DFT results

optB86b-vdW on r2SCAN geometries predicts that Pd diffusion by exchange with a vacancy in RuTi (Pm-3m, no. 221) (occupying the Ru lattice site, associated with a missing Ru atom) (remark: not checked against measurements) has a binding energy of the solute–vacancy pair (positive values mean binding) of 0.10 eV. TASK on r2SCAN geometries predicts that Cl-doped InP (F-43m, 6.1×10²⁰ cm⁻³, 3.12% of P sites substituted) (periodic array of neutral dopants, at the undoped r2SCAN+rVV10 lattice, site symmetry m, no spin-orbit coupling) (remark: not checked against measurements; the host is distorted throughout the cell) has a calculated VBM-referenced mean energy of the in-gap impurity band (IB) of 0.27 eV, a calculated onset of the in-gap impurity band (VBM set to zero) of 0.22 eV, a calculated E_top − E_VBM for the impurity band in the gap of 0.31 eV, an electron occupancy of the impurity band in the bandgap of 100 %, a Cl site-projected character of the impurity band (IB) within the bandgap of 9 % and a percentage of the dopant-induced band in the gap residing on the atoms next to chlorine of 32 %.